DFT results

Ba₃AlP₃ (space group Cmce); r²SCAN; calculated density: 4.11 g cm⁻³; formation energy ΔE_cp relative to the most competing phases: -38 meV per atom; energy of cohesion: 4.08 eV per atom